At the vdW-DF2 level, RbKNaCuF6 (F-43m) shows a mean atomic volume of 15.1 A^3/atom.

At the GGA-PBEsol level, the O_i^0 defect in monoclinic AgAl (P2_1/m) (32-atom supercell, Ag-rich conditions) shows an E_form of -2.85 eV.

At the GGA-PBEsol level, tetragonal Ni8Ti (I4/mmm) shows a density of states within about 0.4 eV of the Fermi energy of 1.303 states/eV per atom, a spin polarisation of the electronic states near the Fermi level of -26.50 % and a maximum spin magnetic moment on a single atom of 0.290 Bohr magnetons.

At the r2SCAN+rVV10 level, a (10-10) slab of trigonal BaLa2Se3 (P-3m1) (11.3 Å slab) shows a work function φ of 3.39 eV.

According to r²SCAN, CrSn4Se8 (R-3m) has a density of states within about 0.4 eV of the Fermi energy of 0.271 states/eV per atom, a spin polarisation of the electronic states near the Fermi level of 22.41 % and a maximum spin magnetic moment on a single atom of 3.302 Bohr magnetons.

According to LDA, a (100) slab of monoclinic AgF2Na (C2/m) (13.6 Å slab) has a theoretical minimum direct band gap of 2.178 eV.

At the r²SCAN level, triclinic Au2BiNi6SbSn4 (P1) shows a density of states within about 0.4 eV of the Fermi energy of 0.476 states/eV per atom and an energy of mixing ΔE_mix (reference states: Ni3AuSn2Sb and Ni3AuSn2Bi, both in space group Cm) of 0.504 meV per atom.

At the HSE level, the Ga_Ge defect (site 2 of 2) in monoclinic C3Ge2Si3 (Pm) (site fraction 1/8) shows an energy of substitution of -1.42 eV.

At the MACE-MPA-0 (machine-learned potential) level, a (11-20) slab of rhombohedral Cu3Ir (R-3m) (7.8 Å slab) shows an E_surf of 1.82 J m-2.

According to HISS, a (110) slab of tetragonal Au5Ca4In (P4/mmm) (5.0 Å slab) (remark: doubtful) has a density of states within about 0.2 eV of the Fermi energy of 0.423 states/eV per atom.

According to GGA-PBEsol, perovskite cadmium metastannate has an enthalpy of formation of -1.48 eV atom⁻¹.

At the r²SCAN level, In substituting for Ga in MgPt5Ga (P4/mmm) (1 in 4) shows an energy of substitution of 0.89 eV.